Simulation summary

According to ωB97M-V//r²SCAN+rVV10, hexafluorobutadiene adsorbed on fluorinated monoclinic HfO2(001), with 7.6 bridging F per nm² (coverage 0.95 per nm², reacted: split into C4F5 (on Hf and O) and F (on Hf), 1 C-F bond opened) (remark: not checked against measurements; one of several forms of this termination; the surface is metastable, as it has a lower form; other products may be lower) has a reactive chemisorption energy, gas-phase reference (negative = exothermic) of -2.29 eV.

According to RPBE-D3//r²SCAN+rVV10, acetylacetone (enol) adsorbed on α-cristobalite SiO2(101) with 2.4 OSiMe3 and 2.4 OH per nm² (coverage 0.61 per nm², reacted: C6H11O2 (with CH3 from the surface, on Si), 1 O-H bond opened and 1 O-H bond formed) (remark: not checked against measurements; one of several forms of this termination; other products may be lower) has a reactive chemisorption energy, gas-phase reference (negative = exothermic) of -0.96 eV.

According to rev-vdW-DF2//r²SCAN+rVV10, AlMe3 adsorbed on amorphous Al2O3 with 7.2 F per nm² (coverage 0.90 per nm², reacted: split into AlC2H6 (on F) and CH3 (on Al), 1 Al-C bond opened) (remark: not checked against measurements; one small patch, and a learned potential made the glass; counts from the monomer, though the vapour can be largely dimers; the surface is metastable, as it has a lower form; other products may be lower) has a reactive chemisorption energy, gas-phase reference (negative = exothermic) of -1.85 eV.

At the ωB97M-V//r²SCAN+rVV10 level, CF2 adsorbed on Si(111), with one CH3 on each top Si atom (coverage 0.87 per nm², reacted: C2H3F2 (with CH3 from the surface, on Si)) (remark: not checked against measurements; other products may be lower) shows a reactive chemisorption energy, gas-phase reference (negative = exothermic) of -2.03 eV.

At the HSE06-D3//r²SCAN+rVV10 level, adsorbed CF2 on the Si0.5Ge0.5(100)-2×1 surface with singly Cl-terminated dimers (one Cl per dimer atom) (coverage 0.82 per nm², reacted: its C on 1 Ge and 1 Si, inserted into a surface bond, and in the surface 1 Ge-Si bond opened) (remark: not checked against measurements; one random arrangement of the alloy; other products may be lower) shows a reactive chemisorption energy, gas-phase reference (negative = exothermic) of -1.99 eV.

At the r²SCAN+rVV10 level, HBr(ads) on bare β-phase Si3N4(0001) (coverage 0.67 per nm², reacted: split into Br (on Si) and H (on N), 1 Br-H bond opened) (remark: not checked against measurements; the surface is metastable, as it has a lower form; other products may be lower) shows a reactive chemisorption energy, gas-phase reference (negative = exothermic) of -3.55 eV.

According to HSE06-D3//r²SCAN+rVV10, CF3COOH adsorbed on hydroxylated monoclinic ZrO2(-111), with 4.5 bridging OH per nm² (coverage 0.75 per nm², reacted: split into C2O2F3 (on Zr) and H (on O), 1 O-H bond opened) (remark: not checked against measurements; other products may be lower) has a reactive chemisorption energy, gas-phase reference (negative = exothermic) of -2.11 eV.

According to r²SCAN+rVV10, NO on an otherwise clean W(110) surface (coverage 0.88 per nm², reacted: split into N (on W) and O (on W), 1 N-O bond opened) (remark: this method missed its lab check; other products may be lower) has a reactive chemisorption energy, gas-phase reference (negative = exothermic) of -7.71 eV.

According to rev-vdW-DF2//r²SCAN+rVV10, HF adsorbed on bare rutile TiO2(110) (coverage 0.87 per nm², reacted: split into F (on Ti) and H (on O), 1 F-H bond opened) (remark: not checked against measurements; depends on the slab's thickness) has a reactive chemisorption energy, gas-phase reference (negative = exothermic) of -1.48 eV.

According to rev-vdW-DF2, N2O adsorbed on θ-TaN(0001), with a full layer of NH in the places of the next N (coverage 1.12 per nm², reacted: split into N2 (unbound) and O (on Ta), 1 N-O bond opened) (remark: not checked against measurements; an idealized termination; other products may be lower) has a reactive chemisorption energy, gas-phase reference (negative = exothermic) of -2.53 eV.

According to rev-vdW-DF2, Hf(OtBu)4 adsorbed on Mo(110), with half a layer of O in threefold hollows (2×1) (coverage 0.55 per nm², reacted: split into HfC12H27O3 (on O) and C4H9O (on Mo), 1 Hf-O bond opened) (remark: not checked against measurements; other products may be lower) has a reactive chemisorption energy, gas-phase reference (negative = exothermic) of -2.01 eV.